Within DFT-r2SCAN, Sc8PtAu2 (C2/m) is found to have a V/N of 21.4 A^3/atom.
Within DFT-r2SCAN, CdF6Pb (R-3) is found to have a V/N of 15.6 A^3/atom.
Ni2MnO2(BO3) (Pbam) was studied in r²SCAN+U, where its V/N equals 9.4 A^3/atom.
AgCuF3 (C2/m) was studied in r²SCAN+U, where its V/N equals 12.8 A^3/atom.
Within DFT-r2SCAN, KTi2H2F11 (P-1) is found to have a V/N of 13.7 A^3/atom.
Within DFT-r2SCAN, HfPdSc2 (P4/mmm) is found to have a V/N of 20.4 A^3/atom.
LaAg4Au (F-43m) was studied in DFT-r2SCAN, where its V/N equals 20.2 A^3/atom.
Within DFT-r2SCAN, Ra2CmF8 (C2/m) is found to have a V/N of 16.9 A^3/atom.